Computed values

With PBEsol, we obtain for Ge4SSeTe2 (space group No. 160) a min. optical phonon freq. at Γ (imag. as negative) of 46.20 1/cm.

Calculations on post-perovskite MgSiO<sub>3</sub> (+1.12% shear strain between [010] and [100]) with rigid-ion Morse (force field) yield a min. optical phonon freq. at Γ (imag. as negative) of 140.0 1/cm.

Calculations on Ga<sub>2</sub>BSb<sub>3</sub> (space group No. 44) with PBEsol yield a min. optical phonon freq. at Γ (imag. as negative) of 52.30 1/cm.

Calculations on CdHg<sub>2</sub>Cu<sub>2</sub>Te<sub>5</sub> (space group No. 160) with SOGGA11 yield a DOS within ~0.2 eV of E<sub>F</sub> of 0.546 states/eV per atom.